DFT results

non-crystalline SiO₂ with 4.1 surface OH groups per square nanometer, reaction O-H* + HfCl4 → O-HfCl3* + HCl at a full inhibitor layer of 2,2,6,6-tetramethyl-3,5-heptanedione (enol) (bound by Hthd + OH* → C11H19O2* + H2O; 1.4 per nm²), 1.45 nm² cell, gas at 10 Pa by transition-state theory on optB88-vdW//r²SCAN+rVV10 (remark: not checked against measurements; a higher saddle may lie on the way; an unconfirmed saddle; one patch of a glass that a learned potential made; the reference layer relaxed to a lower form; the slab has a lower form; with estimated vibrations) => Arrhenius activation energy E_a with the adsorbed state as initial state, T = 250 °C 0.69 eV, log10 of the forward rate constant from the adsorbed state (s⁻¹) at 250 °C 6.4, log10(k_rev/s⁻¹) at 250 °C 10.4, log10 of the reaction probability per impingement at T = 250 °C -1.3